Within r2SCAN, beryllium on the gallium sublattice at the Ga-core 30° Shockley partial dislocation in GaSb (space group #216) (Burgers vector 1/6⟨112⟩, line along ⟨110⟩, glide plane (111), core structure: glide set, with its core atoms paired along the line, one defect per 17.3 Å of line) is found to have a distance between beryllium and its closest atom in the bulk, charge -1 of 2.48 Å and a Lowdin charge of Be, bulk defect in charge state -1 of 1.29 e.